hydrogen-occupied oxygen vacancy (one H) in a-In-Ga-Zn-O, metal atomic ratio In:Ga:Zn = 1:2:1, charge: 0, H–Ga bond: 1.62 Å, H–In bond: 2.01 Å, nearest O to H: 2.51 Å by DFT (r2SCAN) (remark: a learned potential made the glass) → Bader charge of H -0.42 e
gas-phase dissociation ZrCl3(OEt) → ZrCl2(OEt) + Cl by PBE0-D3(BJ)//ωB97X-D3(BJ) (remark: not checked against measurements) → bond dissociation energy at 0 K 4.96 eV
cubic cobalt disilicide in #225, lithium interstitial by PBEsol on r²SCAN geometries (remark: not checked against measurements) → solution energy (against bulk Li) -0.24 eV
quartz (silica) in #154, nitrogen at the oxygen position, charge state 0, C1 symmetry by PBEsol at r²SCAN's lattice → mean distance from N to 2 Si neighbours (for the defect's N) 1.706 Å
amorphous InGaZnO4 of low density (4.75 g/cm³), Zn atom (bonded to 3 O; 3.06 Å from the defect) at an O vacancy holding one H (charge -1; as H on metal; the missing O was bonded to 1 In and 2 Ga; nearest metals Ga at 1.6 Å, Ga at 1.8 Å, In at 2.3 Å, Zn at 3.2 Å and Zn at 3.2 Å) by HSE06 on r²SCAN geometries (remark: such values missed their lab check; a learned potential made the glass; metals trap two of the electrons, and in HSE06 such forms are almost never as stable as charge +1) → quadrupole coupling C_Q of ⁶⁷Zn 49.1 MHz
bare bixbyite In<sub>2</sub>O<sub>3</sub>(111) surface, reaction InCl3(NMe3)* + NMe3(g) → InCl3(NMe3)2* at a top In atom (originally bonded to 5 O), 1.78 nm² slab cell by r²SCAN+rVV10 (remark: not checked against measurements; a state may be metastable) → reaction energy of the ligand's uptake -0.17 eV
Ru2 cluster adsorbed on clean RuO<sub>2</sub>(110), lowest-energy structure found, unreacted with the surface by r²SCAN+rVV10 (remark: this method missed its lab check; rests on an intact structure that is metastable against reacting with the surface; the slab's magnetism may be an artefact) → binding energy per atom against isolated adatoms (positive if bound) 0.76 eV, energy to detach one atom as an isolated adatom 1.52 eV, energy per atom relative to the bulk metal 2.32 eV, binding energy per atom against free atoms (positive if bound) 4.35 eV
the aqueous cleavage of the Ge-Ge bond of Ge(GeH3)F2-GeH3 (a cluster model of germanium) by OH⁻, 3 further explicit waters, etchant at 1 mol/L, associative path by ωB97M-V/SMD//B3LYP-D4 (remark: this method missed its lab check; no saddle was found, so a constrained structure stands in for it; in ωB97M-V/SMD it lies below a neighboring minimum, so is no barrier from that side) → Gibbs energy of the first transition state relative to the separated reactants (Ge-O forms, 25 °C) 27.4 kJ/mol
single Mo atom on unsupported monolayer hexagonal BN with one B vacancy at 6% equibiaxial tensile strain by rev-vdW-DF2 on r²SCAN+rVV10 geometries (remark: the same calculation in r2SCAN+rVV10 missed its lab check) → binding energy (at its deepest site, against the free atom, positive if bound) 10.19 eV, energy relative to the free atom (at the transition state for passing through) -9.74 eV, energy relative to an adatom on the pristine sheet (at its deepest site) -9.87 eV, energy relative to an adatom on the pristine sheet (at the transition state for passing through) -9.42 eV
slab model of the tetragonal HfO<sub>2</sub> (110) surface (P42/nmc, free-standing, 6 cation layers), indices referred to a 3.6 × 3.6 × 5.2 Å cell, 1 × (2 N substituting for 3 O) per 26 Å² surface cell on each side by PBEsol on r²SCAN+rVV10 geometries (remark: not checked against measurements) → energy of the crystal that it was cut from relative to the bulk monoclinic (P21/c) phase 134.8 meV per cation
a-Si<sub>3</sub>N<sub>4</sub> with an areal density of 4.3 per nm² for NH<sub>2</sub> and 4.3 per nm² for NH, reaction [C5H7O2]* + Ru(EtCp)2 → EtCp* + [C5H7O2]Ru(EtCp) (Ru(EtCp)2 = bis(ethylcyclopentadienyl)ruthenium) at a full inhibitor layer of acetylacetone (enol) (bound by Hacac + NH2* → C5H7O2* + NH3; 3.4 per nm²), in-plane cell area 1.16 nm² by rev-vdW-DF2//r²SCAN+rVV10 (remark: not checked against measurements; from a constrained structure, not a true saddle; its edge-sharing tetrahedra may be unusually reactive; one patch of a glass that a learned potential made; the slab has a lower form) → transition-state energy (relative to the separated reactants) 6.96 eV, activation barrier (from the adsorbed state) 7.63 eV
zinc-blende Si<sub>0.5</sub>Ge<sub>0.5</sub>, complex formed by the silicon vacancy and phosphorus at the germanium position, an ordered alloy, charge -1, spin 1, about C3v symmetry, nucleus: Ge with 4 Si at 2.40 to 2.42 Å, 4.12 Å from the atom with the most spin, mean of 6 alike by PBEsol on HSE06 geometries (remark: the ground state is unsure) → net spin on the atom (in its Voronoi cell) 0.029 electrons
aqueous-phase Si-H cleavage reaction between HF and the SiH(SiH<sub>3</sub>)<sub>2</sub>-H cluster representing silicon, extra explicit waters: 3, etchant: 1 M, mechanism: associative by DLPNO-CCSD(T)/CBS//B3LYP-D4 plus ωB97M-V/SMD solvation (remark: this method missed its lab check) → Gibbs energy of the reactant complex relative to the separated reactants (25 °C) 32.0 kJ/mol, Gibbs energy of the first transition state relative to the separated reactants (Si-F forms and 2 H transfers, 25 °C) 101.6 kJ/mol, Gibbs energy of the intermediate relative to the separated reactants (adduct, 25 °C) 101.8 kJ/mol, Gibbs energy of the product complex relative to the separated reactants (25 °C) -26.7 kJ/mol
CH3C(CH3)C(CH3)CH3 adsorbed on Ru/Si-terminated CsCl-type RuSi(110) by optB88-vdW//rev-vdW-DF2 (remark: the same calculation in rev-vdW-DF2 missed its lab check on binding energies) → harmonic free energy of adsorption at 10 Pa (200 °C) 0.68 eV, harmonic free energy of adsorption at 10 Pa (300 °C) 0.98 eV, harmonic free energy of adsorption at 10 Pa (400 °C) 1.28 eV
Si(110) bearing one H per top Si atom, following adsorption of 1.6 H per nm², removal of one surface atom as SiH4(g), 1.25 nm² slab cell by HSE06//r²SCAN+rVV10 (remark: not checked against measurements; a rebuilt layer, which a real surface needn't reach; an upper bound) → removal energy (at the easiest site found, with any ligands taken from the surface) 2.35 eV
a shorted capacitor of tetragonal (P4mm) PbTiO3 (001) between VN(001) electrodes, 17 cation planes thick, ending in PbO, rock-salt VN strained to fit the film, abrupt single-domain model by RPBE on r²SCAN+rVV10 geometries (remark: not checked against measurements; the electrode is strained by up to 5.3%; carriers spilled into the film in r2SCAN+rVV10, so barriers and fields reflect a pinned band edge, not the interface) → out-of-plane electric field in the film (negative if it opposes the polarization) 0.2 MV/cm
N at the Σ3 (111)[1-10] symmetric tilt grain boundary of bcc W, minimum-energy interstitial configuration, one solute per 0.70 nm² by DFT (r2SCAN) (remark: this method missed its lab check) → segregation energy from an interstitial site in bulk W (negative if bound) -3.28 eV
non-crystalline Ga-Zn oxide of metal composition Ga:Zn = 5:1, Ga atom (neighbours O at 1.82, 1.84, 1.84 and 1.90 Å; H at 2.16 Å; nearest metal Ga at 2.93 Å; 2.16 Å from the defect) at interstitial H (charge 0; as H on metal; nearest metals Zn at 1.9 Å, Ga at 2.2 Å, Ga at 2.8 Å, Ga at 2.9 Å and Ga at 3.0 Å) by DFT (r2SCAN) (remark: a learned potential made the glass; this method's Ga and In couplings were 30 to 70% too small in two measured radicals; the isotropic part lacks core polarization; this form is never the stable one in HSE06) → isotropic ⁶⁹Ga hyperfine coupling -96.0 MHz, principal ⁶⁹Ga hyperfine value (smallest in size) -85.0 MHz, principal ⁶⁹Ga hyperfine value (middle in size) -101 MHz, principal ⁶⁹Ga hyperfine value (largest in size) -103 MHz
an isolated pair of neutral Ag and Pt atoms, lowest electronic state found, relative to the separate atoms by scalar-relativistic Hartree-Fock (remark: not checked against measurements; lacks spin-orbit coupling, which matters here) → interaction energy (1.8 Å apart) 9.160 eV, interaction energy (2 Å apart) 3.329 eV, interaction energy (2.2 Å apart) 0.680 eV, interaction energy (2.4 Å apart) -0.410 eV
amorphous Al2O3 with 7.2 OH per nm², reaction [C5HF6O2]* + Mo(CO)6 → [C5HF6O2]Mo(CO)5* + CO at a full inhibitor layer of hexafluoroacetylacetone (enol) (bound by Hhfac + OH* → C5HO2F6* + H2O; 2.7 per nm²), less one molecule per cell,, 1.11 nm² cell by r²SCAN+rVV10 (remark: one patch of a glass that a learned potential made; the slab has a lower form) → reacting Mo-O distance at the transition state 3.07 Å, reacting Mo-C distance at the transition state 3.50 Å
[Ti(C<sub>6</sub>H<sub>8</sub>N<sub>3</sub>O<sub>2</sub>)(OH)<sub>3</sub>] (solvent: water), distorted octahedral, singlet, ligand bound by 1 amine N, 1 carboxyl O and 1 ring N, protonated at ring N; ligand, in any protonation state: L-histidinate by ωB97M-V/SMD//B3LYP-D4 with no outer waters → intrinsic atomic orbital charge on Ti 1.44 e, intrinsic atomic orbital charge on the L-histidinate ligand -0.26 e, mean intrinsic atomic orbital charge per hydroxide ligand -0.39 e, intrinsic atomic orbital charge on the most positive H 0.407 e
hexagonal La2O3 in P-3m1, Sr on La's site by hybrid DFT (HSE06) → distance from the Sr atom to its nearest neighbour, O (charge +1) 2.36 Å, displacement of the Sr atom from the lattice site (charge +1) 0.30 Å, distance from the Sr atom to its nearest neighbour, O (charge -1) 2.43 Å, displacement of the Sr atom from the lattice site (charge -1) 0.01 Å
reaction SiI2* → SiI* + I* on Si-terminated ZrSi2(021) (axes c < a < b) by harmonic transition-state theory on r²SCAN+rVV10//rev-vdW-DF2 (remark: the same calculation in rev-vdW-DF2 missed its lab check on barriers) → log10 of the forward rate constant in s⁻¹ (200 °C) 11.4, log10 of the forward rate constant in s⁻¹ (300 °C) 11.6, log10 of the forward rate constant in s⁻¹ (400 °C) 11.7, log10 of the backward rate constant in s⁻¹ (300 °C, per site at unit coverages) 1.2, log10 of the reaction probability per collision from the gas (300 °C) 0.0
silicon (amorphous, hydrogenated, 10 at.% H, cell formula H<sub>12</sub>Si<sub>108</sub>), one CH4 molecule, within the 11-membered silicon ring at a single cell's bottleneck, centred 2.05 Å from the nearest atom of the undeformed glass, tightest contact 1.78 Å between H and Si by rev-vdW-DF2 on r²SCAN+rVV10 geometries (remark: not checked against measurements; a learned potential made the glass; bonds of the glass change; a lower path may be missing) → barrier to permeation (highest point of the easiest path through the glass, relative to the free gas) 4.75 eV, barrier to diffusion (highest point of the easiest path through the glass, relative to the lowest site) 4.92 eV